Calculated properties

PET-OMat-S (machine-learned potential) predicts that the V$_{N}^{×}$ defect (site 4 of 4) in ordered W$_{0.5}$Mo$_{0.5}$N [#156] (32-atom host supercell, chemical potentials taken from the elemental phases) has a formation energy of 1.4 eV.

PBEsol gives the In$_{Al}^{×}$ defect in InAlAsBi [#25] (32-atom host supercell, chemical potentials taken from the elemental phases) a formation energy of 0.2 eV.

LDA gives the V$_{N}^{×}$ defect in rock-salt ScN (Sc-rich case, periodic cell with 32 atoms) (remark: doubtful: it includes the strain energy of another functional's geometry) a formation energy of -0.7 eV.

PET-OMAD-S (machine-learned potential) gives the V$_{Sb}^{×}$ defect (site 4 of 6) in InAl$_2$Sb$_3$ [#156] (36-atom host supercell, chemical potentials taken from the elemental phases) a formation energy of 1.9 eV.

PBE predicts that the V$_{O}^{×}$ defect (site 1 of 3) in As$_2$O$_5$ [#43] (O-rich case, periodic cell with 28 atoms) (remark: doubtful: it includes the strain energy of another functional's geometry) has a formation energy of 0.0 eV.

r2SCAN predicts that the O$_{i}^{×}$ defect in MgZnSiO$_4$ [#74] (28-atom host supercell, chemical potentials taken from the elemental phases) has a formation energy of 1.7 eV.

LDA predicts that the V$_{Se}^{×}$ defect (next to 1 Mo and 2 W) in W$_2$MoS$_4$Se$_2$ [#8] (27-atom host supercell, chemical potentials taken from the elemental phases) (remark: doubtful: it includes the strain energy of another functional's geometry) has a formation energy of 2.9 eV.

PET-OMat-S (machine-learned potential) predicts that the Si$_{Ge}^{×}$ defect (site 3 of 5) in Ge$_5$Si [#8] (+1.5% equibiaxial strain in (11$\bar{2}$0) ∥ cubic {110}, supercell size: 24 atoms, μ at the Ge-rich limit) has a formation energy of 0.0 eV.

PBEsol predicts that a neutral C-on-Sn antisite (site 1 of 2) in Sn2Si7C [P1] (30-atom cell, from the pure elements) has a formation energy of 0.8 eV.

LDA gives the V$_{N}^{×}$ defect (site 6 of 6) in Y$_2$Sc$_3$InN$_6$ [#6] (36-atom host supercell, chemical potentials taken from the elemental phases) (remark: doubtful: it includes the strain energy of another functional's geometry) a formation energy of 3.6 eV.

LDA gives the Ge$_{Sn}^{×}$ defect in ordered Sn$_{0.25}$Ge$_{0.125}$Si$_{0.625}$ [#35] (32-atom host supercell, chemical potentials taken from the elemental phases) (remark: doubtful: it includes the strain energy of another functional's geometry) a formation energy of -0.1 eV.

MACE-MPA-0+D3(BJ) (machine-learned potential) gives the V$_{O}^{×}$ defect (next to 1 Ge and 2 Hf) in HfGeO$_4$ [#65] (24-atom host supercell, chemical potentials taken from the elemental phases) a formation energy of 5.5 eV.

LDA predicts that the Si$_{Sn}^{×}$ defect in ordered Sn$_{0.125}$Si$_{0.375}$Ge$_{0.5}$ [#160] (32-atom host supercell, chemical potentials taken from the elemental phases) (remark: doubtful: it includes the strain energy of another functional's geometry) has a formation energy of 0.1 eV.

PBEsol+D3 gives the V$_{Al}^{×}$ defect (next to 2 As, 1 P and 1 Sb) in GaAl$_3$PSbAs$_2$ [#38] (32-atom host supercell, chemical potentials taken from the elemental phases) (remark: doubtful: it includes the strain energy of another functional's geometry) a formation energy of 3.1 eV.

r2SCAN predicts that the Gd$_{i}^{×}$ defect in GdSb [#225] (Sb-rich case, periodic cell with 32 atoms) (remark: doubtful: it includes the strain energy of another functional's geometry) has a formation energy of 6.9 eV.

r2SCAN predicts that the V$_{Al}^{×}$ defect (next to 8 Al and 4 Ta) in TiTaAl$_6$ [#123] (32-atom host supercell, chemical potentials taken from the elemental phases) has a formation energy of 2.4 eV.

LDA predicts that the I$_{S}^{×}$ defect in SbSI [#62] (24-atom host supercell, chemical potentials taken from the elemental phases) (remark: doubtful: it includes the strain energy of another functional's geometry) has a formation energy of 0.9 eV.

PBEsol predicts that the V$_{F}^{×}$ defect in Cs$_2$FCl [#166] (biaxially strained by -1.2% in the (0001) plane (ordered-cell indices), supercell of 28 atoms, chemical potentials of the pure elements) has a formation energy of 5.8 eV.

PBEsol+D3 gives a neutral Ge vacancy (4-fold site) in gamma-Ge3N4 [Fd-3m] (28-atom cell, Ge-rich) (remark: doubtful: it includes the strain energy of another functional's geometry) a formation energy of 8.3 eV.

PET-OMAD-S (machine-learned potential) gives the Cu$_{i}^{×}$ defect in Cu$_2$TlTe$_2$ [#139] (25-atom host supercell, chemical potentials taken from the elemental phases) a formation energy of 0.3 eV.

rev-vdW-DF2 gives the Mo$_{Te}^{×}$ defect (next to 3 Mo) in WMoSe$_2$Te$_2$ [#156] (24-atom host supercell, chemical potentials taken from the elemental phases) a formation energy of 4.2 eV.

PBEsol gives the V$_{O}^{×}$ defect (site 3 of 6) in ordered W$_{0.75}$Mo$_{0.25}$O$_3$ [#75] (32-atom host supercell, chemical potentials taken from the elemental phases) a formation energy of 2.7 eV.

PBE gives the V$_{P}^{×}$ defect in a sheet of FePTe$_3$ (30-atom host supercell, chemical potentials taken from the elemental phases) a formation energy of 0.4 eV.

r2SCAN gives the Sn$_{Se}^{×}$ defect in SnPt$_2$Se$_6$ [#148] (36-atom host supercell, chemical potentials taken from the elemental phases) (remark: doubtful: it includes the strain energy of another functional's geometry) a formation energy of 0.7 eV.

PBE predicts that the Zn$_{i}^{×}$ defect in Mg$_2$ZnS$_3$ [#71] (30-atom host supercell, chemical potentials taken from the elemental phases) has a formation energy of 2.3 eV.

r2SCAN predicts that the V$_{Pt}^{×}$ defect (6-fold site) in jacutingaite Pt$_2$HgSe$_3$ (36-atom host supercell, chemical potentials taken from the elemental phases) (remark: doubtful: it includes the strain energy of another functional's geometry) has a formation energy of 1.0 eV.

PBEsol gives the V$_{Sn}^{×}$ defect in L21 Ru$_2$FeSn (32-atom host supercell, chemical potentials taken from the elemental phases) a formation energy of 3.7 eV.

PBEsol gives the V$_{Co}^{×}$ defect (next to 12 Co) in IrCo$_3$ [#187] (Co-rich case, periodic cell with 36 atoms) a formation energy of 2.4 eV.

PBE gives the V$_{O}^{×}$ defect (next to 1 Nb and 1 Ta) in TaNbO$_5$ [#26] (28-atom host supercell, chemical potentials taken from the elemental phases) (remark: doubtful: it includes the strain energy of another functional's geometry) a formation energy of 5.4 eV.

r2SCAN gives the Al$_{Nb}^{×}$ defect in NbWAl$_6$ [#65] (32-atom host supercell, chemical potentials taken from the elemental phases) a formation energy of 2.7 eV.

PET-OMAD-S (machine-learned potential) gives the V$_{Mo}^{×}$ defect in TaMoN$_2$ [#187] (36-atom host supercell, chemical potentials taken from the elemental phases) a formation energy of 0.0 eV.

PBE gives a neutral Al-on-Sn antisite in AlSnN2H [P-6m2] (30-atom cell, from the pure elements) (remark: doubtful: it includes the strain energy of another functional's geometry) a formation energy of -1.1 eV.